Simulation summary

Crystal; Space group; System; Functional; Result
Ta₂MnRu; P4/mmm, tetragonal; -; MACE-MPA-0 (machine-learned potential); "GH 93.54 GPa; Young's modulus (Voigt–Reuss–Hill average) 248.5 GPa; elastic stiffness constant C11 379.9 GPa; elastic stiffness constant C12 171.8 GPa; elastic stiffness constant C13 182.6 GPa; elastic stiffness constant C33 338.1 GPa"
CoNiCu2; P-6m2; -; PBEsol+DMFT; "largest lasting magnetic moment of any d shell in the paramagnetic regime 1.045 Bohr magnetons; instantaneous d-shell moment (maximum over sites) 1.657 Bohr magnetons; m*/m_band 2.868"
Ti₃C₂N (010) surface; Immm, orthorhombic; thickness t = 10.6 Å; HSE06; density of electronic states g(E) within roughly 0.2 eV on either side of the Fermi level 0.150 states/eV per atom
YAgTe₂; P3̄m1, trigonal; -; r2SCAN; volume per atom 28.9 Å3/atom
La₄Ti₃O₁₂; R3̄, rhombohedral; P atom occupying an O lattice site (4-fold site), 1-in-24 replacement; r2SCAN+D3(BJ)-ATM; "net spin magnetisation per cell 1 Bohr magnetons; maximum atom-resolved spin moment 0.542 Bohr magnetons"
K3YB2O6; Pnnm; Al substituting for B, 25% Al; HSE06; "theoretical largest Eg near the Fermi energy 4.215 eV; theoretical energy gap between occupied and unoccupied states 4.215 eV"
Ca₈Mg₂Rh (001) surface; C2/m, monoclinic; thickness t = 13.4 Å; HSE06; theoretical band gap 0.00 eV
Ba₃Au₂Zn₂As₄; P3̄m1, trigonal; Mg atom occupying an Au lattice site, 1-in-6 replacement; r2SCAN; substitutional energy 0.73 eV
MgTa₂S₄; Imm2, orthorhombic; neutral S-on-Mg antisite defect, 35 atoms per supercell; r2SCAN; "average nearest-neighbor outward relaxation at the defect site 0.095 Å; largest displacement magnitude among host-lattice atoms 1.397 Å"
YMnFeGe₂; -; slab cut parallel to the (100) plane, t ≈ 8 Å, outermost Mn atoms replaced with Cr; PBEsol; "mean nearest-neighbor separation 2.468 Å; vertical height h between the lowest and highest atoms 6.192 Å; nearest-neighbour separation between a substitutional atom and the host film 2.401 Å"
Nb₃AsP₂ (100) surface; Fdd2, orthorhombic; thickness t = 7.1 Å; LDA; workfunction 4.11 eV
Ca₆AuAg; I4/mmm, tetragonal; -; LDA; density of electronic states g(E) within roughly 0.4 eV on either side of the Fermi level 0.925 states/eV per atom